* Pb5O4(SO4) (space group P2_1/c, monoclinic), Cl_{O}, site 4e at 0.14 0.67 0.21: r2SCAN with HSE06 band edges (remark: further charges may be stable) E_ZPL (hole capture, initial charge 0) 3.01 eV, lattice reorganization energy λ (h⁺ capture, initial q = 0) 1.00 eV, mean phonon energy of the q → q + 1 hole-capture transition with q = 0 36 meV, classical energy barrier for hole capture by multiphonon emission at charge 0 1.01 eV, PL band maximum ħω_max for radiative capture of a VBM hole in charge state 0 2.01 eV, photoluminescence linewidth at 300 K for recombination of a valence-band hole with the defect in charge state 0 0.58 eV
* Mg2NiO3 (space group C2/m), (111) surface, ending in MgNiO2 over Mg2O2, from the bulk band edges: HSE06 electron affinity χ 0.65 eV
* chalcopyrite CdSiAs2, Al_{Si}: r2SCAN with HSE06 band edges (0/−) acceptor level above the valence band 0.02 eV, (0/−) acceptor level below the conduction band 1.41 eV
* PbHI3 (space group P-1, triclinic): r2SCAN+rVV10 formation enthalpy -0.40 eV/atom
* BaTaF7 (space group Pa-3, cubic), Y_{Ba}, site 4b at 0.5 0.5 0.5: HSE06 (remark: further charges may be stable) (+/0) donor level above the valence band 7.31 eV, (+/0) donor level below the conduction band 0.75 eV
* Zn3(BO3)2 (space group P-1, triclinic), (001) surface, top layer O, then ZnB, from the bulk band edges: r2SCAN VBM depth below vacuum 7.27 eV
* Sr2V2O7 (space group C2/m, monoclinic), Vac_{V}: HSE06 (0/−) acceptor level above the valence band 2.82 eV, (0/−) acceptor level below the conduction band 2.08 eV, (−/2−) double acceptor level above the valence band 3.01 eV, (−/2−) double acceptor level below the conduction band 1.89 eV, (2−/3−) triple acceptor level above the valence band 4.23 eV, (2−/3−) triple acceptor level below the conduction band 0.67 eV
* Zr6O11 (space group Pmm2), (010) surface, ending in Zr3O5 over Zr3O6, from the bulk band edges: HSE06 electron affinity χ 2.07 eV
* VP2O7 (space group Fdd2, orthorhombic), (100) surface, top layer O, then P: r2SCAN+U local moment on the vanadium atoms nearest the surface 0.72 Bohr magnetons
* Al2Te5 (space group C2/m, monoclinic), O_{Te}, site 4i at 0.18 0 0.61, in the growth that favours it most: r2SCAN+rVV10 with HSE06 band edges formation energy in the +2 charge state with the Fermi level at the valence band maximum 2.10 eV, formation energy in the +1 charge state with the Fermi level at the valence band maximum 1.73 eV, formation energy in the 0 charge state with the Fermi level at the valence band maximum 1.57 eV
* Rb3Nb2Br9 (space group P6_3/mmc, hexagonal), (10-11) surface, top layer Br, then Rb, from the bulk band edges: r2SCAN+rVV10 VBM depth below vacuum 4.59 eV
* CdZnS2 (space group Pmc21), (110) surface, ending in CdZnS2 over CdZnS2, from the bulk band edges: HSE06 VBM depth below vacuum 6.66 eV